First-principles data

With DFT-PBEsol, we obtain for the Co-Ni-Cu compound CoNi4Cu5 (space group P-6m2) (at a pressure of 10 GPa) a lattice parameter along the a axis of 2.429 Å, a lattice parameter c of 20.22 Å, a theoretical density of 9.825 g/cm^3, a mean nearest-neighbor separation of 2.429 Å, a distance from cobalt to the closest atom in its first coordination shell of 2.429 Å and a longest Co bond length in the first coordination shell of 2.476 Å.
Calculations on ordered Hg0.75Zn0.25Te (space group P-4m2) (under biaxial strain of +2.4% in the (001) plane) with DFT (LDA) yield a lattice parameter along the a axis of 4.585 Å, a lattice parameter c of 12.30 Å, a theoretical density of 7.562 g/cm^3, a mean nearest-neighbor separation of 2.743 Å, a distance from zinc to the closest atom in its first coordination shell of 2.656 Å and a longest Zn bond length in the first coordination shell of 2.656 Å.
Calculations on ZrMo3S8 (space group Pmm2) (+1.2% biaxial strain in the (010) plane) with PBE+D3(BJ) yield a lattice parameter along the a axis of 3.266 Å, a unit-cell parameter b of 11.90 Å, a lattice parameter c of 5.701 Å, a theoretical density of 4.763 g/cm^3, a mean nearest-neighbor separation of 2.431 Å and a distance from zirconium to the closest atom in its first coordination shell of 2.499 Å.
Calculations on ordered Sc0.875In0.125N (space group C2/m) (+1.5% uniaxial deformation along [010]) with DFT-PBE yield a lattice parameter along the a axis of 10.13 Å, a unit-cell parameter b of 4.607 Å, a lattice parameter c of 9.055 Å, a theoretical density of 4.755 g/cm^3, a mean nearest-neighbor separation of 2.231 Å and a distance from scandium to the closest atom in its first coordination shell of 2.192 Å.